PBEsol predicts that a K-on-Na substitution (K$_\text{Na}$) in Na1 Th3 (space group Pm$\bar{3}$m, #221) (site fraction 1/8) has a DOS near E$_{F}$ (about ±0.4 eV) of 1.464 states/eV per atom.
HSE06@PBE gives Ag1 F2 Li1 (space group P6$_{3}$/mmc, #194) a calculated band-gap energy of 3.49 eV.
HSEsol predicts that a Si-on-Tl substitution (Si$_\text{Tl}$) in B1 S3 Tl1 (space group P2$_{1}$/c, #14) (Si doping level: 12.5%) has a calculated largest gap near E$_{F}$ of 1.134 eV, a calculated ε(lowest unoccupied) − ε(highest occupied) of 0.988 eV, a total magnetization of the cell of 1 Bohr magnetons and a maximum site-projected spin moment of 0.191 Bohr magnetons.
PET-OMAD-S (machine-learned potential) predicts that an ultrathin sheet of Te2 W1 (space group Pmn2$_{1}$, #31) (1 ML) (remark: doubtful: it includes the strain energy of another functional's geometry) has an E$_{f}$ of -0.06 eV atom⁻¹.
SevenNet-l3i5 (machine-learned potential) predicts that CaCdF4 (space group C2/m) has a shear modulus (VRH average) of 31.17 GPa, a Young's modulus (Voigt–Reuss–Hill average) of 83.60 GPa, a VRH Poisson's ratio of 0.341, a longitudinal wave speed c$_{L}$ in a polycrystal of 5.332 km s⁻¹, a polycrystalline transverse sound velocity of 2.619 km s⁻¹ and an elastic-constant Debye temperature T$_{D}$ of 364.1 K.
LDA predicts that 1T-PtSSe has an average v$_{F}$ of 4.220 10⁵ m/s.
LDA gives a Bi-on-W substitution (Bi$_\text{W}$) (site 2 of 2) in ordered Ta$_{0.5}$Nb$_{0.5}$WS$_{4}$ (space group P1, #1) (site fraction 1/4) (remark: doubtful: it includes the strain energy of another functional's geometry) a ΔE$_{sub}$ of 5.00 eV.
r2SCAN predicts that an ultrathin sheet of ordered In$_{0.5}$Ga$_{0.5}$S (space group R3m, #160) (3-layer) (remark: doubtful) has an E$_{vac}$ − E$_{CBM}$ of 5.01 eV.
r²SCAN+rVV10 predicts that a neutral S vacancy in 1T-TiS2 (space group P-3m1) (27-atom cell) (remark: doubtful) has a DOS near E$_{F}$ (about ±0.4 eV) of 0.348 states/eV per atom.
HSEsol gives a neutral Sb-on-P antisite in In4PAs2Sb (space group Amm2) (32-atom cell) a calculated ε(lowest unoccupied) − ε(highest occupied) of 0.023 eV.
HSE06@PBE gives an ultrathin sheet of S1 Se1 Zr1 an E$_{vac}$ − E$_{CBM}$ of 4.85 eV.
r2SCAN gives Hf2 Se4 Te2 Zr1 (space group C2/m, #12) (remark: doubtful: it includes the strain energy of another functional's geometry) an E$_{f}$ of -1.37 eV atom⁻¹.
vdW-DF-C09 predicts that the (111) surface plane of L12 Ni$_{3}$Fe (space group Pm$\bar{3}$m, #221) (film 4.0 angstroms in thickness) (remark: doubtful: it includes the strain energy of another functional's geometry) has a surface formation energy of 2.82 J/m^2.
MACE-MPA-0 (machine-learned potential) predicts that a neutral Na antisite on the Te site (Na$_\text{Te}$) in antifluorite Na$_{2}$Te (supercell size: 24 atoms, chemical potential limit: Te-rich) has a ΔE$_{f}$ of 5.49 eV.
PBEsol predicts that BSb (space group F-43m) has a mean atomic volume of 18.3 A^3/atom.
PBEsol predicts that an ultrathin sheet of Mo2 Re1 S8 W1 (space group Pm, #6) (2-layer) has a work function of 4.31 eV.
LAK gives the (110) surface plane of Hf1 O4 Sn1 (space group I4$_{1}$md, #109) (film 4.8 angstroms in thickness) an E$_{vac}$ − E$_{CBM}$ of 5.21 eV.
GFN1-xTB (tight binding) gives a neutral Nb vacancy (V$_\text{Nb}$) in Nb1 S2 Se2 W1 (space group P$\bar{6}$m2, #187) (24-atom supercell) a DOS near E$_{F}$ (about ±0.4 eV) of 0.575 states/eV per atom.
r²SCAN+rVV10 predicts that the (110) surface plane of Ag1 Li2 Sn1 (space group F$\bar{4}$3m, #216) (film 4.7 angstroms in thickness) (remark: doubtful: it includes the strain energy of another functional's geometry) has a surface formation energy of 0.80 J/m^2.
r²SCAN+D3(BJ) gives 1T-PtSe2 (space group P-3m1) (remark: doubtful: the average over energy may be far from the value at the Fermi level itself, and can even change the other way) a DOS near E$_{F}$ (about ±0.4 eV) of 0.215 states/eV per atom.
PBE predicts that the (10$\bar{1}$0) surface plane of N3 Nb1 Ta2 (space group P$\bar{6}$2m, #189) (film 13.3 angstroms in thickness) has a DOS near E$_{F}$ (about ±0.2 eV) of 0.383 states/eV per atom.
MACE-MPA-0 (machine-learned potential) predicts that the (010) surface plane of ordered Ga$_{0.75}$Al$_{0.25}$As$_{0.75}$Sb$_{0.25}$ (space group Cm, #8) (film 6.1 angstroms in thickness) has a surface formation energy of 0.53 J/m^2.
PBEsol predicts that the (0001) surface plane of Cu3 In1 O2 (space group R$\bar{3}$m, #166) (film 6.5 angstroms in thickness) has a surface formation energy of 0.11 J/m^2.
PBE+rVV10L gives an ultrathin sheet of Re1 S1 Te1 (space group P6$_{3}$mc, #186) (1 ML) a DOS near E$_{F}$ (about ±0.2 eV) of 0.793 states/eV per atom.